DFT results

formula; symmetry; case; method; remark; result
bcc Mo(110)/Mo(110) interface with 35.6 × 10¹⁴ O atoms/cm² between the two sides; -; listed from the bottom up, close-packed rows parallel; PBEsol + Landauer transport; "the same calculation in r2SCAN missed its lab check on sharp joins of pure metals; an idealized interface; a lower structure may exist"; "specific resistance 8.54 fΩ m²; mean electron reflection probability 91.1 %; Landauer conductance per area 0.1066 ×10¹⁵ S/m²"
gaseous InMePh; -; name: methyl(phenyl)indium; ωB97X-D3(BJ); -; "Hirshfeld charge on the In atom 0.37 e; Hirshfeld charge on the methyl ligand -0.18 e; Hirshfeld charge on the phenyl ligand -0.20 e; Hirshfeld spin population on the In atom 0.71; Hirshfeld spin population on the methyl ligand 0.15; Hirshfeld spin population on the phenyl ligand 0.14"
adsorbed SiBr2I2 on Si-terminated tetragonal WSi2(112); -; -; optB88-vdW//rev-vdW-DF2; "the same calculation in rev-vdW-DF2 missed its lab check; an adsorbate has partly split; a pose with a barely broken bond is lower; some starts fell apart, so it may be short-lived"; "adsorption energy (negative if bound) -1.36 eV; formation energy (against HBr(g), SiH4(g), HI(g) and H2(g)) -4.26 eV"
InGaZnO4 (amorphous, quench rate = 270 K/ps); -; "O atom (bonded to 1 In, 1 Ga and 1 Zn; to 2 In, 1 Ga and 1 Zn without the defect; 3.29 Å from the defect) at an O vacancy holding two H (charge 0; as two H on metals; the missing O was bonded to 2 In and 2 Zn; nearest metals Zn at 1.8 Å, Zn at 2.0 Å, In at 2.2 Å, Ga at 3.4 Å and Ga at 3.5 Å)"; DFT-r2SCAN; "not checked against measurements; a learned potential made the glass; includes a lasting rearrangement of the glass; with the core hole its sign may differ"; "initial-state O 1s binding-energy shift (relative to its element's mean in the defect-free film) -0.38 eV; initial-state O 1s binding-energy shift (relative to the same atom without the defect) -0.28 eV"
N-doped amorphous In-Zn-O (one N_O, In:Zn = 2:1); -; at an O site originally bonded to Zn at 2.09 Å, In at 2.15 Å, In at 2.17 Å, In at 2.21 Å, Fermi level at the conduction band minimum, against ½N2 and ½O2; HSE06 (relaxed in HSE06); "a learned potential made the glass; not checked against measurements, and a related check on crystals missed; one site in one model; the glass itself moved as HSE06 relaxed it"; "formation energy (charge +1) 4.78 eV; formation energy (charge 0) 4.71 eV; formation energy (charge -1) 4.32 eV"
CH2CHCH2(ads) → CH2CHCH(ads) + H(ads) on Si-terminated NiSi2(111); -; -; rev-vdW-DF2; this method missed its lab check; activation barrier from the adsorbed reactant 1.54 eV
F adsorbed on the clean a-Al2O3 surface; -; coverage 0.90 per nm²; RPBE-D3//r2SCAN+rVV10; "not checked against measurements; one small patch, and a learned potential made the glass; a bond of the surface opens"; "adsorption energy (negative if bound) -3.03 eV; adsorption energy (against half a free F2 molecule) -2.05 eV"
methylated amorphous SiO2 (a model of SiOCH), with 2.8 Si-CH3 and 1.4 OH per nm²; -; "reaction toluidine → C7H8N* + H* (by N-H scission, opening one of the surface's Si-O bonds; toluidine = p-toluidine), 1.45 nm² cell"; r2SCAN+rVV10; "one patch of a glass that a learned potential made; the slab may have a lower form"; "H-O distance at the transition state (a bond that the reaction forms) 1.19 Å; N-Si distance at the transition state (a bond that the reaction forms) 1.85 Å; N-H distance at the transition state (a bond that the reaction breaks) 1.25 Å; O-Si distance at the transition state (a bond that the reaction breaks) 2.23 Å; lower bound on the transition state's imaginary frequency 738 cm-1"
gaseous VCp; -; name: (cyclopentadienyl)vanadium; ωB97M-V//ωB97X-D3(BJ); -; "vertical ionization energy 5.58 eV; adiabatic ionization energy 5.54 eV"
Pca2_1 HfO2:Sc with 6.25% Sc on the cation sublattice and 1.56% compensating plus 3.12% uncompensated V_O on the O sublattice; -; stress-free, one quasi-random Hf30Sc2O61 cell; DFT-r2SCAN; not checked against measurements; "mean static permittivity (at fixed strain) 21.7; mean optical permittivity 5.03; static permittivity along the long axis a (at fixed strain) 19.3; static permittivity along b (at fixed strain) 23.0; static permittivity along the polar axis c (at fixed strain) 22.9"
InGaZnO4 (R3m) with Mg on 25% of the Zn sites (3.1×10²¹ cm⁻³); -; crystal with Ga and Zn in separate layers, periodic array of neutral dopants, at the undoped r2SCAN lattice, no spin-orbit coupling; HSE06 on r2SCAN geometries; not checked against measurements; "shift of the valence band edge on doping (aligned at the host's cores) -0.154 eV; spectral weight kept by the valence band edge 79 %; share of the valence band edge on Mg 0.4 %; shift of the conduction band edge on doping (aligned at the host's cores) 0.075 eV; spectral weight kept by the conduction band edge 99 %; share of the conduction band edge on Mg 0.9 %"
wurtzite AlN with 8.33% Zn and 8.33% Hf on the cation sublattice; -; (0001) film at +1% biaxial strain, one quasi-random Al40Zn4Hf4N48 cell, single domain; DFT-r2SCAN; not checked against measurements; "elastic constant C11 346 GPa; elastic constant C12 128 GPa; elastic constant C13 112 GPa; elastic constant C33 297 GPa; elastic constant C44 112 GPa"
the 180° domain wall on (10-10) in wurtzite ZnO; -; the zigzag inversion boundary IDB*, at +4% biaxial strain across the polar axis; DFT-PBEsol; not checked against measurements; "wall energy 118.8 mJ/m²; barrier for the whole wall to move one step 120.0 mJ/m²; change in polarization across the wall 137.0 μC/cm²"
zircon-type ZrSiO4; -; fluorine-on-oxygen substitution (F_O); DFT-r2SCAN; -; "unpaired electrons (charge +1) 0.0; unpaired electrons (charge 0) 1; unpaired electrons (charge -1) 0.0"
clean Ru(0001) surface; -; "reaction [C2H3O2]* + Ru(PhEt)(Et-chd) → [C2H3O2]Ru(PhEt)* + Et-chd (Ru(PhEt)(Et-chd) = (1-ethyl-1,4-cyclohexadiene)(ethylbenzene)ruthenium) at a full inhibitor layer of acetic acid (bound by AcOH → C2H3O2* + ½ H2; 7.6 per nm²), less one molecule per cell,, 1.57 nm² cell, gas at 10 Pa"; transition-state theory on r2SCAN+rVV10; "not checked against measurements; from a constrained structure, not a true saddle; with estimated vibrations"; "log10 of the net rate per site in s⁻¹, ignoring competing reactions (150 °C) -23.4; log10 of the net rate per site in s⁻¹, ignoring competing reactions (250 °C) -18.9; log10 of the net rate per site in s⁻¹, ignoring competing reactions (350 °C) -15.8"
amorphous 5:1:3 indium-gallium-zinc oxide; -; "O atom (bonded to 3 In and 1 Zn; 3.43 Å from the defect) at interstitial H (charge -1; as a hydroxyl; nearest metals Zn at 2.6 Å, In at 2.8 Å, In at 2.9 Å, In at 3.1 Å and In at 3.1 Å)"; HSE06 on r2SCAN geometries; "such values missed their lab check; a learned potential made the glass; metals trap two of the electrons, and in HSE06 such forms are almost never as stable as charge +1; includes a lasting rearrangement of the glass"; quadrupole coupling C_Q of ¹⁷O -2.39 MHz
gas-phase dissociative ionization e⁻ + MoCl(NMe2) → MoCl + NMe2⁺ + 2 e⁻; -; -; r2SCAN-D4//ωB97X-D3(BJ); "not checked against measurements; a ground state's spin is unsure; the ion is taken intact, though it has a lower isomer"; thermochemical threshold energy at 0 K 11.51 eV
bare C54-TiSi2(001); -; "reaction [C6H6N]* + MoCl5 → Cl* + [C6H6N]MoCl4 at a full inhibitor layer of aniline (bound by aniline → C6H6N* + H*; 4.5 per nm²), 1.57 nm² cell, gas at 10 Pa"; transition-state theory on r2SCAN+rVV10; "not checked against measurements; from a constrained structure, not a true saddle; the slab has a lower form; with estimated vibrations"; "log10 of the reverse rate constant in s⁻¹ (400 °C) 12.4; log10 of the reaction probability per collision (400 °C) -11.3"
H/Si0.5Ge0.5(100)-(2×1) at a coverage of 1 H per dimer atom; -; recoil ejection of SiH from the surface, kick 25° from the outward normal at a random open azimuth to the group SiH as a whole, which has 3 Si-Ge bonds to the surface and whose Si lies 1.47 Å below the highest atom, 1.22 nm² cell at 0 K; PBEsol on r2SCAN geometries; not checked against measurements; frozen-atom removal energy (to take neutral SiH far away with every atom frozen) 6.53 eV
the gas-phase reaction InH2F → InHF + H; -; -; a collision-limit estimate on ωB97M(2)//PBE0-D3(BJ); not checked against measurements; "log10 of an upper bound on the high-pressure rate constant in s⁻¹ (200 °C) -15.2; log10 of an upper bound on the high-pressure rate constant in s⁻¹ (300 °C) -9.6; log10 of an upper bound on the high-pressure rate constant in s⁻¹ (400 °C) -5.7"
β-ZrF4(100) with one extra ZrF4 unit; -; reaction Zr* + 4 F* + Zn(C2H5)2(g) → ZrF3(C2H5)(g) + ZnF(C2H5)(g) at the added Zr atom (originally bonded to 6 F), 1.54 nm² cell; HSE06-D3(BJ)//r2SCAN+rVV10; r2SCAN+rVV10 missed its lab check on which materials etch; overall reaction energy per atom removed 2.74 eV
(111) generalized stacking fault at the midpoint of the 1/6[11-2] shear in an fcc Cu0.5Pt0.5 random solid solution; -; without segregation; RPBE on r2SCAN geometries; not checked against measurements; generalized stacking fault energy 211 mJ/m²
gas-phase reaction Al(N(CH3)2)Cl2 → AlHCl2 + CH3NCH2; -; -; RPBE//PBE0-D3(BJ); the same calculation in ωB97M-V missed its lab check on main-group barriers; activation enthalpy at 298 K (one step) 145.2 kJ/mol
first-layer C_Si antisite with one dangling bond and three C nearest neighbors close to the SiO2 interface on the polar surfaces of 4H-SiC (model 4); -; 1.1 Å into the 4H-SiC from interface 1, the Si face, (0001), of 4H-SiC against SiO2; DFT-r2SCAN; "one site in one model; the same calculation in HSE06 failed its lab check"; transition level above valence band of 4H-SiC (+1/0) 1.05 eV
clean (-111) facet of m-HfO2; -; "etch step *Hf + *OH + HF(g) → *Hf-F + H2O(g) (HF turning OH into H2O; once the site has reacted with 1 HF), 1.31 nm² cell"; r2SCAN+rVV10; "not checked against measurements; no saddle was found; the barrier from the intact adsorbed state is unknown"; "activation barrier (from the start of the path) 0.00 eV; overall barrier (largest rise from any state to a later one, desorption included) 0.85 eV"
the reaction Hf(NH2)Cl* → Hf(NH2)* + Cl* on Hf/N-terminated HfN(100); -; -; harmonic transition-state theory on RPBE//rev-vdW-DF2; the program warned about an electronic state; "log10 of the forward rate constant in s⁻¹ (200 °C) 0.6; log10 of the forward rate constant in s⁻¹ (300 °C) 2.7; log10 of the forward rate constant in s⁻¹ (400 °C) 4.2; log10 of the backward rate constant in s⁻¹ (300 °C, per site at unit coverages) 9.6"
Cu; Fm-3m; impurity-diffusion jump of one hafnium atom into a neighboring copper vacancy, 2.53 Å jump with fractional vector 0, 0.5, 0.5; RPBE + a wind-force scattering model; "the same calculation in r2SCAN missed its lab check; may depend on the cell's size"; electron-wind coefficient K, the wind's effective charge times the resistivity (negative if pushed along the electron flow) (current along the jump) -209 μΩ cm
hydrogen transfer from H2O* to the Sc/Si-terminated ScSi(010) surface (c < a < b axis convention) to give OH* and H*; -; -; rev-vdW-DF2; -; "O-H distance in the transition state (breaking bond) 1.34 Å; magnitude of the transition state's imaginary frequency (rigid slab) 963 cm-1; net Bader charge on the adsorbate in the transition state -0.66 e; zero-point correction to the forward barrier -0.20 eV"
amorphous SiOCN with 11% H (modelled as Si40O40N18C10H14); -; reaction Si-O + NH3 → Si-NH2 + H-O of one molecule with one Si-O bond, at one 1.64 Å bond picked as typical, with the attacked Si bonded to 4 O, and the leaving O to 2 Si at an angle of 114° to the bond; r2SCAN+rVV10; "this method missed its lab check on reaction energies; the glass is a bond-switching model"; reaction energy (from the free gas and the empty glass, negative if favourable) 1.56 eV
gaseous TeF2; -; name: tellurium difluoride; binary-encounter-Bethe (BEB) theory on Hartree-Fock orbitals with an ωB97M-V threshold; not checked against measurements; "total electron-impact ionization cross section at 70 eV 5.87 Å²; total electron-impact ionization cross section at 100 eV 5.90 Å²; total electron-impact ionization cross section at 200 eV 4.97 Å²; total electron-impact ionization cross section at 500 eV 3.09 Å²; total electron-impact ionization cross section at 1000 eV 1.92 Å²"
reaction W(Cp)* + H* → W* + CpH* on W(110); -; -; r2SCAN+rVV10//rev-vdW-DF2; this method puts whole depositions too far uphill; reaction energy (each species adsorbed separately) 0.66 eV
Sc-doped wurtzite AlN with Sc on 41.7% of cation sites; -; stress-free, one quasi-random Al28Sc20N48 cell, single domain; r2SCAN+rVV10; functionals disagree widely; piezoelectric constant e33 2.88 C/m²